Calculated properties

CaIn2Te4 (I422)
functional: r2SCAN+rVV10
volume: 33.7 Å³ per atom

KLi(OCN)2 (C2/m)
functional: r2SCAN
magnetic moment: 0.00 μB per atom